Formula & Theory & Remark & log10 of the forward rate coefficient in s⁻¹ at 200 °C & log10 of the forward rate coefficient in s⁻¹ at 300 °C & log10 of the forward rate coefficient in s⁻¹ at 400 °C & log10(k$_{rev}$/s⁻¹) at 300 °C, per site at unit coverages & log10 of the reaction probability per incident gas molecule at 300 °C \\
\hline
dissociation of adsorbed HCl into adsorbed Cl and H on Si-terminated hexagonal MoSi$_{2}$(10$\bar{1}$1) & harmonic transition-state theory on optB88-vdW//rev-vdW-DF2 & the same calculation in rev-vdW-DF2 missed its lab check on barriers & 9.7 & 10.0 & 10.2 & -1.4 & -1.6 \\